Calculated properties

GAM predicts that rhombohedral Al2 In3 P2 Sb3 (R3m, rhombohedral) (-3% biaxial strain in the (0001) plane) has a lowest optical-branch frequency at the BZ center (negative for an imaginary mode) of 31.75 cm-1. DFT-r2SCAN predicts that tetragonal Ca1 Mg2 Pd3 (P4/mmm, tetragonal) has a lowest optical-branch frequency at the BZ center (negative for an imaginary mode) of 75.77 cm-1. DFT-PBEsol predicts that hexagonal Cd1 Pd1 Sr1 (P-6m2, hexagonal) has a lowest optical-branch frequency at the BZ center (negative for an imaginary mode) of 66.85 cm-1. r2SCAN+D3(BJ) gives rhombohedral Sb4 Se3 (R-3m, rhombohedral) (+2% uniaxial strain along [1-100], other dimensions held) a lowest optical-branch frequency at the BZ center (negative for an imaginary mode) of 20.42 cm-1.